First-principles data

DFT-LDA gives ordered ZrS₁.₂₅Se₀.₂₅Te₀.₅ (space group Pm, monoclinic) a N(E) within ~0.4 eV of E_F of 0.210 states/eV per atom.

PBEsol+DMFT gives a slab cut parallel to the (110) plane of WNi₂ (film thickness ~11 Å, {111}-oriented with respect to the parent cubic axes, Co in place of the outermost Ni) a calculated band gap of 0.0 eV.